Computed values

Calculations on ordered Cd0.5Zn0.5O (I41/amd, tetragonal) with LDA yield a DOS near EF (about ±0.2 eV) of 0.107 states/eV per atom.

With r²SCAN, we obtain for Ba2Cu2AsSbF2 (P4mm, tetragonal) (+1.2% biaxial strain parallel to (001)) a DOS near EF (about ±0.2 eV) of 0.343 states/eV per atom and a direction-averaged in-plane stress σip (positive for tension) of 0.898 GPa.

Calculations on ordered LaAs0.8Sb0.2 (I4/mmm, tetragonal) (-0.75% biaxial strain parallel to (001)) with WC yield a DOS near EF (about ±0.2 eV) of 0.099 states/eV per atom.

Calculations on KRuO3 (P21/m) with TPSS yield a DOS near EF (about ±0.2 eV) of 0.434 states/eV per atom, a spin polarization near the Fermi level of 92.96 % and a maximum local spin moment of 0.601 Bohr magnetons.

With WC, we obtain for Nb3In (Pm-3n) (+1.5% uniaxial strain along [110]) a DOS near EF (about ±0.2 eV) of 1.499 states/eV per atom.

With PBEsol, we obtain for CdAg3 (Pm-3m, cubic) a DOS near EF (about ±0.2 eV) of 0.266 states/eV per atom and a mean magnitude of the group velocity on the Fermi surface of 12.79 10⁵ m/s.

Calculations on Fe7Al2 (P-3m1, trigonal) with OFR2 yield a DOS near EF (about ±0.2 eV) of 0.692 states/eV per atom, a spin polarization near the Fermi level of -19.75 % and a maximum local spin moment of 2.344 Bohr magnetons.

With PBEsol, we obtain for YLuAu6 (Pmm2) (+0.75% uniaxial strain along [001]) a DOS near EF (about ±0.2 eV) of 0.326 states/eV per atom, an E_strain of 0.383 meV per atom and a σ (uniaxial, tension positive) of 0.907 GPa.

Calculations on HfTaV2O6 (R3, rhombohedral) (under 15 GPa pressure) with r²SCAN yield a DOS near EF (about ±0.2 eV) of 0.313 states/eV per atom, a spin polarization near the Fermi level of 96.33 % and a maximum local spin moment of 2.308 Bohr magnetons.

Calculations on HfPd2In (P4/mmm) (+0.75% uniaxial strain along [100]) with MS-PBEl yield a DOS near EF (about ±0.2 eV) of 0.477 states/eV per atom, a mean magnitude of the group velocity on the Fermi surface of 4.356 10⁵ m/s, an E_strain of 0.247 meV per atom and a σ (uniaxial, tension positive) of 0.489 GPa.

With PBEsol, we obtain for MoFe3 (Pm-3m, cubic) a DOS near EF (about ±0.2 eV) of 1.101 states/eV per atom, a mean magnitude of the group velocity on the Fermi surface of 3.151 10⁵ m/s, a spin polarization near the Fermi level of -42.27 %, a shear modulus (VRH average) of 129.1 GPa, a polycrystalline Young's modulus (Hill) of 336.1 GPa and a c11 of 376.5 GPa.

Calculations on Ba3Cd4Ge2 (C2/m) with r²SCAN yield a DOS near EF (about ±0.2 eV) of 0.482 states/eV per atom.

With r²SCAN, we obtain for Hf2NbSb (Ama2, orthorhombic) a DOS near EF (about ±0.2 eV) of 1.075 states/eV per atom.

Calculations on PbPtO4 (P2/m) with LDA yield a DOS near EF (about ±0.2 eV) of 0.057 states/eV per atom.

Calculations on Mo3Pd (Pm-3n, cubic) (lattice parameters set to Nb3Pd values) with LDA yield a DOS near EF (about ±0.2 eV) of 1.229 states/eV per atom.

Calculations on CaAu5Si2 (Immm) (+0.5% uniaxial strain along [010]) with LDA yield a DOS near EF (about ±0.2 eV) of 0.314 states/eV per atom.